Simulation summary

[DFT (PBE)] CdZnO2 [P3m1], N substituting for O (next to 3 Cd and 1 Zn), under -2.4% of biaxial strain in the (0001) plane (on the ordered crystal's own axes), 25% N (remark: doubtful: the moment doesn't fit the electron count, so bands are partly filled on this k-mesh): net μ_spin per cell = 0.802 μB, highest spin moment of any atom = 0.483 μB
[r2SCAN meta-GGA] ordered Cd0.5Zn0.5Te [R3m, rhombohedral], Va_{Cd}^{0} center, 28-atom host supercell (remark: doubtful: the moment doesn't fit the electron count, so bands are partly filled on this k-mesh): net μ_spin per cell = 0.754 μB, highest spin moment of any atom = 0.088 μB
[r2SCAN meta-GGA] Cu1 Ga1 O8 W2 [P2, monoclinic], P_{O} center (site 4 of 4), substituted fraction x = 1/16 (remark: doubtful): net μ_spin per cell = 1 μB, highest spin moment of any atom = 0.431 μB
[DFT (PBE)] ordered Na0.5Li0.5NbO3 [R3, rhombohedral], Hg_{Na} center, substituted fraction x = 1/4: net μ_spin per cell = 1 μB, highest spin moment of any atom = 0.401 μB
[DFT (PBE)] Bi1 Cs2 O4 Sb1 [C2, monoclinic], N_{O} center (next to 1 Sb), dopant: N, 6.25%: net μ_spin per cell = 1 μB, highest spin moment of any atom = 0.330 μB
[r2SCAN meta-GGA] ordered MnS0.5Se0.5 [R-3m, rhombohedral], Sb_{Se} center, substituted fraction x = 1/7 (remark: doubtful): net μ_spin per cell = 0.172 μB, highest spin moment of any atom = 4.245 μB
[DFT-LDA] Ni1 Pt1 [R-3m, rhombohedral], Ir_{Pt} center, substituted fraction x = 1/16 (remark: doubtful): net μ_spin per cell = 14.04 μB
[DFT (PBEsol)] Fe1 Ni1 Sb1 [R3m, rhombohedral], Va_{Sb}^{0} center, 24-atom host supercell (remark: doubtful: the moment doesn't fit the electron count, so bands are partly filled on this k-mesh): net μ_spin per cell = 0.553 μB, highest spin moment of any atom = 2.991 μB
[DFT-LDA] Ge1 N2 O1 Si1 [P2_1, monoclinic], S_{N} center (next to 2 Ge and 1 Si), dopant: S, 8.33%: net μ_spin per cell = 1 μB, highest spin moment of any atom = 0.291 μB
[PW91] tetragonal germania, Bi_{Ge} center, substituted fraction x = 1/8 (remark: doubtful): net μ_spin per cell = 0.000 μB, highest spin moment of any atom = 0.000 μB
[DFT (PBEsol)] Al3 Ga1 N6 Sc2 [Amm2, orthorhombic], C_{N} center (site 3 of 6), dopant: C, 8.33% (remark: doubtful): net μ_spin per cell = 0.432 μB, highest spin moment of any atom = 0.100 μB
[DFT (PBEsol)] schafarzikite-type NiSb2O4, Va_{Sb}^{0} center, 28-atom host supercell (remark: not the ground state): net μ_spin per cell = 5 μB, highest spin moment of any atom = 0.994 μB
[WC] Cd1 S3 Se3 Zn5 [P3m1, trigonal], Ga_{Zn} center (site 5 of 5), dopant: Ga, 5% (remark: doubtful: the moment doesn't fit the electron count, so bands are partly filled on this k-mesh): net μ_spin per cell = 0.547 μB, highest spin moment of any atom = 0.144 μB
[HSE06 hybrid DFT] Ba2 Nb1 O6 Ru1 [P4/mmm, tetragonal], N_{O} center (next to 2 Nb), dopant: N, 16.7% (remark: doubtful): net μ_spin per cell = 2.079 μB, highest spin moment of any atom = 1.464 μB
[DFT (PBEsol)] Si5GeN8 [Pm], neutral N vacancy (site 2 of 8), 28-atom cell: net μ_spin per cell = 1 μB, highest spin moment of any atom = 0.094 μB
[DFT (PBEsol)] GaAlNP [P3m1], Pb substituting for Al (3-fold site), 1 in 8 (remark: doubtful): net μ_spin per cell = 0.264 μB, highest spin moment of any atom = 0.039 μB